## alpha-quartz SiO2 (P3221), C on Si's site next to interstitial Li, charge 0, spin 1/2, about C1 symmetry, nucleus: Si with 4 O at 1.61 to 1.64 Å, 2.66 Å from the atom with the most spin
HSE06 hybrid DFT results
remark: the isotropic part lacks core polarization
isotropic ²⁹Si hyperfine coupling a: -12.0 MHz
axial ²⁹Si hyperfine coupling b (A∥ = a + 2b): -1.88 MHz

## beta-silicon carbide, Al-vacancy pair (Al$_\text{Si}$–V$_\text{C}$), 3C polytype, charge 0, spin 1/2, about Cs symmetry, nucleus: Si with 3 C at 1.86 to 1.91 Å, 3.22 Å from the atom with the most spin, mean of 2 alike
r2SCAN on HSE06 geometries results
remark: the isotropic part lacks core polarization
isotropic ²⁹Si hyperfine coupling a: -96.7 MHz
axial ²⁹Si hyperfine coupling b (A∥ = a + 2b): -10.9 MHz

## zinc-blende Si$_{0.5}$Ge$_{0.5}$, B-F pair (B$_\text{Si}$–F$_\text{i}$), an ordered alloy, charge -1, spin 1/2, about C3v symmetry, nucleus: Si with 4 Ge at 2.40 to 2.41 Å, 3.83 Å from the atom with the most spin, mean of 3 alike
DD-PBE0 on HSE06 geometries results
remark: this charge is never the stable one; probably depends on the cell's size; rough, as it's sensitive to the k-mesh; the isotropic part lacks core polarization
isotropic ²⁹Si hyperfine coupling a: -9.50 MHz
axial ²⁹Si hyperfine coupling b (A∥ = a + 2b): 0.13 MHz

## β-silicon nitride, vanadium-for-Si substitution, charge -1, spin 1, about Cs symmetry, nucleus: Si with 4 N at 1.68 to 1.74 Å, 3.07 Å from the atom with the most spin
PBEsol on HSE06 geometries results
remark: the isotropic part lacks core polarization
isotropic ²⁹Si hyperfine coupling a: -8.91 MHz
axial ²⁹Si hyperfine coupling b (A∥ = a + 2b): -0.74 MHz

## diamond cubic silicon, Au-Cr pair (Au$_\text{Si}$–Cr$_\text{i}$), charge +1, spin 1, about C3v symmetry, nucleus: Si with 3 Si at 2.33 Å and 1 Au at 2.36 Å, 4.95 Å from the atom with the most spin
DD-PBE0 on HSE06 geometries results
remark: may be spin-contaminated; the isotropic part lacks core polarization
isotropic ²⁹Si hyperfine coupling a: 7.88 MHz
axial ²⁹Si hyperfine coupling b (A∥ = a + 2b): 8.81 MHz

## hafnon (hafnium silicate), Al-N pair (Al$_\text{Si}$–N$_\text{O}$), charge +1, spin 1/2, about C1 symmetry, nucleus: Si with 4 O at 1.60 to 1.75 Å, 2.55 Å from the atom with the most spin
r2SCAN on HSE06 geometries results
remark: this charge is never the stable one; the isotropic part lacks core polarization
isotropic ²⁹Si hyperfine coupling a: -26.8 MHz
axial ²⁹Si hyperfine coupling b (A∥ = a + 2b): -3.16 MHz

## sinoite (disilicon dinitride oxide), vanadium-for-Si substitution, charge -2, spin 3/2, about C1 symmetry, nucleus: Si with 1 O at 1.64 Å and 3 N at 1.65 to 1.76 Å, 3.28 Å from the atom with the most spin
PBEsol on HSE06 geometries results
remark: the isotropic part lacks core polarization
isotropic ²⁹Si hyperfine coupling a: -21.6 MHz
axial ²⁹Si hyperfine coupling b (A∥ = a + 2b): -0.61 MHz